Calculated properties

crystal; case; method; remark; result
amorphous oxide of In and Zn in the atomic ratio 2:1; "O atom (of a hydroxyl; neighbours Zn at 1.99 Å (which has 4 O), In at 2.15 Å (5 O), Zn at 2.32 Å (5 O); H at 0.987 Å; 0.99 Å from the defect) at interstitial H (charge +1; as a hydroxyl; nearest metals Zn at 2.3 Å, Zn at 2.4 Å, In at 2.7 Å, Zn at 2.9 Å and In at 2.9 Å)"; DFT-r2SCAN; "such values missed their lab check; a learned potential made the glass"; "electric quadrupole coupling constant C_Q of the O-17 nucleus -3.92 MHz; asymmetry parameter η of the electric field gradient tensor 0.69"
amorphous In-Ga-Zn oxide (In:Ga:Zn = 2:1:3); "O atom (neighbours Zn at 1.99 Å (which has 4 O), Zn at 2.04 Å (4 O), Zn at 2.06 Å (4 O), In at 2.21 Å (5 O); 3.72 Å from the defect) at interstitial H (charge -1; as H on metal; nearest metals Zn at 1.7 Å, Zn at 1.7 Å, Zn at 2.5 Å, Zn at 2.7 Å and In at 3.0 Å)"; HSE06 on r2SCAN geometries; "such values missed their lab check; a learned potential made the glass; usually not the lowest form at this charge; includes a lasting rearrangement of the glass"; "electric quadrupole coupling constant C_Q of the O-17 nucleus -1.00 MHz; asymmetry parameter η of the electric field gradient tensor 0.58"
amorphous oxide of Ga and Zn in the atomic ratio 5:1; "O atom (bonded to 3 Ga; 2.61 Å from the defect) at an O vacancy with two H 2.7 and 4.2 Å away (charge +2; as one H on metal and a hydroxyl; the missing O was bonded to 3 Ga; the metals nearest to the vacant site are Ga at 2.0 Å, Ga at 2.1 Å, Ga at 2.4 Å, Ga at 2.8 Å and Ga at 3.4 Å)"; HSE06 on r2SCAN geometries; "such values missed their lab check; a learned potential made the glass"; electric quadrupole coupling constant C_Q of the O-17 nucleus 4.77 MHz
a-InGaZnO4 (cooling rate 3 K/ps); "O atom (bonded to 1 In, 2 Ga and 1 Zn; 3.28 Å from the defect) at an O vacancy with one H 2.2 Å away (charge -1; as H on metal; the missing O was bonded to 2 Ga and 1 Zn; the metals nearest to the vacant site are Ga at 1.6 Å, Ga at 1.6 Å, Zn at 2.1 Å, Ga at 3.2 Å and Zn at 3.4 Å)"; DFT-r2SCAN; "such values missed their lab check; a learned potential made the glass; metals trap two of the electrons, and in HSE06 such forms are almost never as stable as charge +1"; "electric quadrupole coupling constant C_Q of the O-17 nucleus 3.53 MHz; asymmetry parameter η of the electric field gradient tensor 0.36"
amorphous oxide of Ga and Zn in the atomic ratio 1:5; "O atom (bonded to 4 Zn; to 5 Zn without the defect; 1.77 Å from the defect) at interstitial H (charge +1; as a hydroxyl; nearest metals Zn at 2.5 Å, Zn at 2.5 Å, Zn at 2.6 Å, Zn at 2.8 Å and Zn at 2.9 Å)"; LAK on r2SCAN geometries; "such values missed their lab check; a learned potential made the glass; includes a lasting rearrangement of the glass; the sign means little, as η is near 1"; electric quadrupole coupling constant C_Q of the O-17 nucleus 3.38 MHz
amorphous oxide of Ga and Zn in the atomic ratio 1:2; "O atom (bonded to 1 Ga and 3 Zn; 3.25 Å from the defect) at interstitial H (charge +1; as a hydroxyl; nearest metals Zn at 2.3 Å, Zn at 2.5 Å, Ga at 2.6 Å, Zn at 2.8 Å and Ga at 2.9 Å)"; DFT-r2SCAN; "such values missed their lab check; a learned potential made the glass; includes a lasting rearrangement of the glass"; "electric quadrupole coupling constant C_Q of the O-17 nucleus 2.55 MHz; asymmetry parameter η of the electric field gradient tensor 0.32"
amorphous Ga-Zn oxide (Ga:Zn = 2:1); "O atom (bonded to 3 Ga; 2.57 Å from the defect) at an O vacancy with one H 3.6 Å away (charge -1; as H on metal; the missing O was bonded to 2 Ga and 1 Zn; the metals nearest to the vacant site are Ga at 1.5 Å, Ga at 1.6 Å, Zn at 2.1 Å, Ga at 3.2 Å and Ga at 3.2 Å)"; DFT-r2SCAN; "such values missed their lab check; a learned potential made the glass; metals trap two of the electrons; includes a lasting rearrangement of the glass"; "electric quadrupole coupling constant C_Q of the O-17 nucleus 5.13 MHz; asymmetry parameter η of the electric field gradient tensor 0.24"
amorphous In-Ga-Zn-O (In:Ga:Zn = 2:3:1); "O atom (of a hydroxyl; neighbours Ga at 1.87 Å (which has 4 O), Ga at 2.26 Å (5 O), In at 2.32 Å (6 O); H at 0.993 Å; 0.99 Å from the defect) at interstitial H (charge +1; as a hydroxyl; nearest metals Zn at 2.3 Å, Zn at 2.4 Å, Ga at 2.4 Å, Ga at 2.5 Å and In at 3.0 Å)"; HSE06 on r2SCAN geometries; "such values missed their lab check; a learned potential made the glass"; "electric quadrupole coupling constant C_Q of the O-17 nucleus -4.40 MHz; asymmetry parameter η of the electric field gradient tensor 0.69"
Ga2O3 in the amorphous state; "O atom (bonded to 3 Ga; 3.24 Å from the defect) at an O vacancy holding two H (charge 0; as two H on metals; the missing O was bonded to 3 Ga; nearest metals Ga at 1.7 Å, Ga at 2.1 Å, Ga at 2.9 Å, Ga at 3.2 Å and Ga at 3.5 Å)"; HSE06 on r2SCAN geometries; "such values missed their lab check; a learned potential made the glass"; electric quadrupole coupling constant C_Q of the O-17 nucleus 5.68 MHz
amorphous In-Ga oxide (In:Ga = 2:1); "O atom (bonded to 3 In and 1 Ga; 3.21 Å from the defect) at an O vacancy (charge +2; the missing O was bonded to 3 In; nearest metals In at 2.2 Å, In at 2.3 Å, In at 2.5 Å, In at 3.4 Å and In at 3.4 Å)"; LAK on r2SCAN geometries; "such values missed their lab check; a learned potential made the glass"; electric quadrupole coupling constant C_Q of the O-17 nucleus 1.85 MHz
amorphous In-Ga-Zn-O (In:Ga:Zn = 1:2:1); "O atom (bonded to 2 Ga and 1 Zn; to 3 Ga and 1 Zn without the defect; 1.68 Å from the defect) at an O vacancy with two H 2.2 and 4.7 Å away (charge +2; as one H on metal and a hydroxyl; the missing O was bonded to 2 In, 1 Ga and 1 Zn; the metals nearest to the vacant site are Zn at 2.0 Å, Ga at 2.1 Å, In at 2.5 Å, In at 2.9 Å and Ga at 3.2 Å)"; HSE06 on r2SCAN geometries; "such values missed their lab check; a learned potential made the glass"; electric quadrupole coupling constant C_Q of the O-17 nucleus 6.03 MHz
amorphous In-Ga-Zn oxide (In:Ga:Zn = 1:4:1); "O atom (bonded to 2 Ga and 1 Zn; 2.73 Å from the defect) at an O vacancy holding two H (charge 0; as two H on metals; the missing O was bonded to 3 Ga; nearest metals Ga at 2.1 Å, Ga at 2.3 Å, Ga at 2.9 Å, Zn at 3.0 Å and Ga at 3.2 Å)"; DFT-r2SCAN; "such values missed their lab check; a learned potential made the glass; includes a lasting rearrangement of the glass"; "electric quadrupole coupling constant C_Q of the O-17 nucleus 4.05 MHz; asymmetry parameter η of the electric field gradient tensor 0.58"
amorphous In-Ga oxide (In:Ga = 1:1); O atom (bonded to 4 In at 2.12 to 2.37 Å), defect-free, quenched sample 8; DFT-r2SCAN; "such values missed their lab check; a learned potential made the glass"; "electric quadrupole coupling constant C_Q of the O-17 nucleus 2.58 MHz; asymmetry parameter η of the electric field gradient tensor 0.63"
amorphous In-Ga-Zn oxide (In:Ga:Zn = 10:1:1); "O atom (bonded to 4 In; 3.23 Å from the defect) at an O vacancy holding two H (charge 0; as two H on metals; the missing O was bonded to 2 Ga and 1 Zn; nearest metals Ga at 1.6 Å, Ga at 2.1 Å, Zn at 2.1 Å, Ga at 3.2 Å and In at 3.5 Å)"; DFT-r2SCAN; "such values missed their lab check; a learned potential made the glass; includes a lasting rearrangement of the glass"; "electric quadrupole coupling constant C_Q of the O-17 nucleus -1.97 MHz; asymmetry parameter η of the electric field gradient tensor 0.46"
amorphous oxide of In and Zn in the atomic ratio 1:1; "O atom (bonded to 1 In and 3 Zn; 3.58 Å from the defect) at an O vacancy holding one H (charge -1; as H on metal; the missing O was bonded to 1 In and 2 Zn; nearest metals Zn at 1.7 Å, Zn at 1.9 Å, In at 2.1 Å, Zn at 3.3 Å and Zn at 3.5 Å)"; DFT-r2SCAN; "such values missed their lab check; a learned potential made the glass; it may ionize in a larger cell; metals trap two of the electrons, and in HSE06 such forms are almost never as stable as charge +1"; "electric quadrupole coupling constant C_Q of the O-17 nucleus -2.70 MHz; asymmetry parameter η of the electric field gradient tensor 0.66"
amorphous oxide of Ga and Zn in the atomic ratio 1:1; "O atom (bonded to 3 Ga; 3.16 Å from the defect) at interstitial H (charge +1; as a hydroxyl; nearest metals Ga at 2.4 Å, Zn at 2.6 Å, Zn at 2.6 Å, Ga at 2.6 Å and Zn at 2.7 Å)"; DFT-r2SCAN; "such values missed their lab check; a learned potential made the glass"; "electric quadrupole coupling constant C_Q of the O-17 nucleus 6.07 MHz; asymmetry parameter η of the electric field gradient tensor 0.39"
amorphous In-Ga-Zn-O (In:Ga:Zn = 1:3:6); "O atom (bonded to 1 In, 2 Ga and 1 Zn; 3.01 Å from the defect) at an O vacancy holding one H (charge +1; as H on metal; the missing O was bonded to 2 Ga and 2 Zn; nearest metals Zn at 1.8 Å, Ga at 1.9 Å, Ga at 2.4 Å, Zn at 2.4 Å and Ga at 3.5 Å)"; DFT-r2SCAN; "such values missed their lab check; a learned potential made the glass"; "electric quadrupole coupling constant C_Q of the O-17 nucleus -1.66 MHz; asymmetry parameter η of the electric field gradient tensor 0.42"
amorphous In-Ga-Zn-O (In:Ga:Zn = 5:1:3); "O atom (bonded to 2 In and 2 Zn; 3.56 Å from the defect) at an O vacancy (charge 0; the missing O was bonded to 3 In and 1 Zn; nearest metals Zn at 1.7 Å, In at 2.0 Å, In at 2.2 Å, In at 2.8 Å and Zn at 3.0 Å)"; HSE06 on r2SCAN geometries; "such values missed their lab check; a learned potential made the glass; it may ionize in a larger cell"; electric quadrupole coupling constant C_Q of the O-17 nucleus 2.47 MHz
amorphous oxide of In and Zn in the atomic ratio 1:5; "O atom (bonded to 2 In and 2 Zn; 2.92 Å from the defect) at an O vacancy holding two H (charge +2; as one H on metal and a hydroxyl; the missing O was bonded to 4 Zn; nearest metals Zn at 1.7 Å, Zn at 2.0 Å, Zn at 2.2 Å, Zn at 2.6 Å and In at 3.1 Å)"; LAK on r2SCAN geometries; "such values missed their lab check; a learned potential made the glass; includes a lasting rearrangement of the glass"; electric quadrupole coupling constant C_Q of the O-17 nucleus 2.10 MHz
amorphous In-Ga oxide (In:Ga = 1:5); O atom (bonded to 1 In and 2 Ga at 1.78 to 2.11 Å), defect-free, quenched sample 3; DFT-r2SCAN; "such values missed their lab check; a learned potential made the glass"; "electric quadrupole coupling constant C_Q of the O-17 nucleus 5.70 MHz; asymmetry parameter η of the electric field gradient tensor 0.14"
amorphous In-Ga-Zn oxide (In:Ga:Zn = 3:1:1); "O atom (bonded to 3 In and 1 Ga; 3.95 Å from the defect) at an O vacancy holding two H (charge 0; as two H on metals; the missing O was bonded to 2 In and 1 Ga; nearest metals In at 1.8 Å, Ga at 2.0 Å, In at 2.9 Å, Zn at 3.1 Å and In at 3.3 Å)"; LAK on r2SCAN geometries; "such values missed their lab check; a learned potential made the glass; includes a lasting rearrangement of the glass"; electric quadrupole coupling constant C_Q of the O-17 nucleus -2.22 MHz
amorphous oxide of In and Zn in the atomic ratio 1:2; "O atom (bonded to 1 In and 3 Zn; 3.18 Å from the defect) at an O vacancy (charge +2; the missing O was bonded to 2 In and 2 Zn; nearest metals In at 2.2 Å, Zn at 2.2 Å, In at 2.3 Å, Zn at 2.8 Å and Zn at 3.4 Å)"; HSE06 on r2SCAN geometries; "such values missed their lab check; a learned potential made the glass; the sign means little, as η is near 1"; electric quadrupole coupling constant C_Q of the O-17 nucleus -2.46 MHz
amorphous oxide of In and Zn in the atomic ratio 1:3; "O atom (bonded to 4 Zn; to 1 In and 3 Zn without the defect; 3.90 Å from the defect) at interstitial H (charge -1; as a hydroxyl; nearest metals Zn at 2.3 Å, Zn at 2.4 Å, Zn at 2.4 Å, In at 2.7 Å and Zn at 2.8 Å)"; LAK on r2SCAN geometries; "such values missed their lab check; a learned potential made the glass; it may ionize in a larger cell; metals trap two of the electrons, and in HSE06 such forms are almost never as stable as charge +1; includes a lasting rearrangement of the glass"; electric quadrupole coupling constant C_Q of the O-17 nucleus -1.24 MHz
amorphous oxide of In and Zn in the atomic ratio 5:1; O atom (bonded to 3 In at 2.02 to 2.07 Å), sample 3, generated by quenching, no defect introduced; HSE06 on r2SCAN geometries; "such values missed their lab check; a learned potential made the glass"; electric quadrupole coupling constant C_Q of the O-17 nucleus 4.98 MHz
amorphous In-Ga-Zn-O (In:Ga:Zn = 2:1:1); "O atom (bonded to 1 In, 1 Ga and 1 Zn; 2.80 Å from the defect) at interstitial H (charge -1; as a hydroxyl; nearest metals Zn at 2.4 Å, Zn at 2.4 Å, Ga at 2.8 Å, In at 2.9 Å and Ga at 3.0 Å)"; LAK on r2SCAN geometries; "such values missed their lab check; a learned potential made the glass; it may ionize in a larger cell; metals trap two of the electrons, and in HSE06 such forms are almost never as stable as charge +1"; electric quadrupole coupling constant C_Q of the O-17 nucleus 4.96 MHz
In2O3 in the amorphous state; O atom (bonded to 4 In at 2.16 to 2.23 Å) (the lower in coupling of 2 such), sample 7, generated by quenching, no defect introduced; HSE06 on r2SCAN geometries; "such values missed their lab check; a learned potential made the glass"; electric quadrupole coupling constant C_Q of the O-17 nucleus 1.79 MHz
amorphous In-Ga oxide (In:Ga = 1:2); O atom (bonded to 1 In and 1 Ga at 1.81 to 2.07 Å), defect-free, quenched sample 4; HSE06 on r2SCAN geometries; "such values missed their lab check; a learned potential made the glass"; electric quadrupole coupling constant C_Q of the O-17 nucleus -6.07 MHz
amorphous oxide of In and Ga in the atomic ratio 3:1; O atom (bonded to 4 In at 2.10 to 2.25 Å), sample 5, generated by quenching, no defect introduced; DFT-r2SCAN; "such values missed their lab check; a learned potential made the glass"; "electric quadrupole coupling constant C_Q of the O-17 nucleus -2.26 MHz; asymmetry parameter η of the electric field gradient tensor 0.74"
amorphous In-Ga-Zn-O (In:Ga:Zn = 3:2:1); O atom (bonded to 3 In and 1 Zn at 1.97 to 2.39 Å), sample 8, generated by quenching, no defect introduced; DFT-r2SCAN; "such values missed their lab check; a learned potential made the glass; the sign means little, as η is near 1"; "electric quadrupole coupling constant C_Q of the O-17 nucleus -2.02 MHz; asymmetry parameter η of the electric field gradient tensor 0.90"
amorphous In-Ga-Zn-O (In:Ga:Zn = 4:1:1); O atom (bonded to 2 In and 1 Ga at 1.83 to 2.19 Å), sample 7, generated by quenching, no defect introduced; DFT-r2SCAN; "such values missed their lab check; a learned potential made the glass"; "electric quadrupole coupling constant C_Q of the O-17 nucleus 3.73 MHz; asymmetry parameter η of the electric field gradient tensor 0.78"
amorphous In-Ga-Zn oxide (In:Ga:Zn = 1:3:2); "O atom (bonded to 2 Ga and 1 Zn; 3.64 Å from the defect) at an O vacancy with one H 2.2 Å away (charge -1; as H on metal; the missing O was bonded to 3 Ga; the metals nearest to the vacant site are Ga at 1.6 Å, Ga at 1.6 Å, Ga at 2.5 Å, Ga at 3.2 Å and Ga at 3.3 Å)"; HSE06 on r2SCAN geometries; "such values missed their lab check; a learned potential made the glass; metals trap two of the electrons, and in HSE06 such forms are almost never as stable as charge +1"; electric quadrupole coupling constant C_Q of the O-17 nucleus 5.62 MHz
amorphous In-Ga-Zn-O (In:Ga:Zn = 1:1:4); "O atom (bonded to 1 Ga and 2 Zn; to 1 Ga and 3 Zn without the defect; 3.36 Å from the defect) at an O vacancy holding one H (charge -1; as H on metal; the missing O was bonded to 1 In and 3 Zn; nearest metals Zn at 1.7 Å, Zn at 1.9 Å, Zn at 2.0 Å, In at 2.4 Å and Zn at 3.6 Å)"; LAK on r2SCAN geometries; "such values missed their lab check; a learned potential made the glass; it may ionize in a larger cell; metals trap two of the electrons, and in HSE06 such forms are almost never as stable as charge +1; includes a lasting rearrangement of the glass"; electric quadrupole coupling constant C_Q of the O-17 nucleus 4.21 MHz